{"formula": "CoCu5", "sg": "P4/mmm, #123", "xc": "PBEsol+DMFT", "maximum PM-phase persistent d-shell moment [μ_B]": 1.164, "maximum equal-time d-shell moment [μ_B]": 1.665, "quasiparticle mass renormalisation": 3.064}
{"formula": "W2B", "sg": "I4/mcm", "case": "+4.5% uniaxial strain along [100], other dimensions held", "xc": "hybrid DFT (HSE06)", "remark": "without LO-TO splitting", "highest Γ-point phonon frequency [cm⁻¹]": 566}